Calculated properties

orthorhombic HfRhAu2 (space group Pmmn) was studied in DFT-r2SCAN (remark: metallic, and in good metals electrons carry most of the heat), where its Pugh's ductility index (B/G) equals 3.33, its P-wave velocity V_P equals 4.00 km s⁻¹, its transverse speed of sound equals 1.85 km s⁻¹, its Debye velocity equals 2.09 km s⁻¹, its T_D equals 243 K and its amorphous limit of the lattice thermal conductivity equals 0.65 W/(m K).